According to crystal optics for second-harmonic generation (r2SCAN+rVV10's bands, shifted to HSE06's gap), Ga19P7Se13 (Cm) (wavelength: 2090) has a Δn at 2090 nm of 0.097 and a shortest phase-matched second-harmonic wavelength of 1067 nm.